Calculated properties

[hybrid DFT (HSE06)] In₄GaScN₆ [Pmm2]: enthalpy of mixing ΔH_mix from the Pmm2 end members Ga₅ScN₆ and In₅ScN₆ = 13.94 meV atom⁻¹
[DFT (r2SCAN)] RhSbO₄(110) surface [I4₁md], film thickness 11.6 Å: mean NN distance = 1.972 Å, geometric slab thickness excluding atomic radii = 11.10 Å, minimum interatomic distance = 1.928 Å
[DFT-PBEsol] Ca₂SnO₄ [Pbam], vanadium substitutional on Sn, 1 out of 4: net spin magnetization integrated over the cell = 1 Bohr magnetons, maximum site-projected spin moment = 0.794 Bohr magnetons
[DFT (r2SCAN)] Hf₃Ta₂NbC₆ [P1̄], neutral native C interstitial, 24 atoms per supercell: largest host-atom relaxation distance = 0.225 Å